Calculated properties

- sinoite (Si2N2O), uniaxial ε_[010] = +3%, ε⊥ = 0: GGA-PBE ⟨dNN⟩ 1.682 Å, distance from silicon to the closest atom in its first coordination shell 1.643 Å, maximum first-shell Si–neighbour separation r_max 1.760 Å
- RbHg2AsSe (I-4m2): GGA-PBEsol (remark: doubtful) ⟨dNN⟩ 2.766 Å, lattice constant c 15.13 Å